Computed values

When In-vacancy-assisted migration of In-site Si in bixbyite indium(III) oxide (q = -2) is calculated with RPA+ on HSE06's orbitals (remark: In earlier runs, with structures that HSE06 relaxed itself, its barrier was 2.00 eV, so r2SCAN's may not suit this or the later methods; this method missed its lab check), the 3D migration barrier is 2.15 eV.
We ran r2SCAN+rVV10 on the (30-1) surface of Cd2Zn2TeSe3 (C2) (ending in Cd2Zn2TeSe3 over Cd2Zn2TeSe3) and found that its outward relaxation of surface Se atoms relative to the slab center is 0.14 angstrom, its outward relaxation of surface Cd atoms relative to the slab center is -0.50 angstrom, its outward relaxation of surface Zn atoms relative to the slab center is -0.53 angstrom and its outward relaxation of surface Te atoms relative to the slab center is 0.33 angstrom.
When the La_Ba defect in BaTeS3 (Pnma, no. 62) is calculated with r2SCAN+rVV10 with HSE06 band edges (remark: further charges may be stable), the (+/-) level relative to the valence band maximum is 1.79 eV and the (+/-) level's depth below the conduction band minimum is 0.89 eV.
We ran r2SCAN meta-GGA on the Gd3ScO6 (21-34) surface (R-3, no. 148) (GdO-terminated, with GdO and O beneath) and found that its outward relaxation of surface Gd atoms relative to the slab center is -0.22 angstrom and its outward relaxation of surface O atoms relative to the slab center is -0.07 angstrom.
When the V_Rb defect in Rb2AgNbS4 (Fddd, no. 70) (at the allowed chemical potentials that minimize its formation energy) is calculated with r2SCAN+rVV10 with HSE06 band edges (remark: further charges may be stable), the formation energy ΔEf with the Fermi level at the center of the bandgap is 0.43 eV.
We ran r2SCAN with HSE06 band edges on F on Te's site in Li8N2Te (I41md) and found that its emission bandwidth at room temperature for hole capture by a center of charge 0 is 0.45 eV.
When the F_S defect in molybdenum sulfide selenide (P-3m1, no. 164) (at the allowed chemical potentials that minimize its formation energy) is calculated with r2SCAN+rVV10 with HSE06 band edges, the E_form at the VBM (q = +1) is 0.90 eV, the E_form at the VBM (q = 0) is 1.48 eV and the E_form at the VBM (q = -1) is 2.81 eV.
When Mg-vacancy-assisted migration of Mg-site Li in rock-salt magnesia (q = -3) is calculated with RPA+ on r2SCAN's orbitals (remark: The guest and the vacancy have formal charges of one sign, so they may repel, and be kept together only by the definition; this method missed its lab check), the 3D migration barrier is 1.43 eV.